Calculated properties

(001) silicon with HfO₂ over an interlayer of SiO₂, O atom (bonded to 3 Hf at 2.04 to 2.10 Å; 2.5 Å from the defect's centre; 3.3 Å into the amorphous HfO2 from the SiO2/HfO2 interface nearest the channel's upper face) at an O vacancy (charge 0; 1.1 Å into the amorphous HfO2 from the SiO2/HfO2 interface nearest the channel's upper face) in a stack
functional: HSE06 hybrid DFT
remark: one small model of the interface
ground-state intrinsic atomic orbital (IAO) charge on the oxygen atom: -0.73 e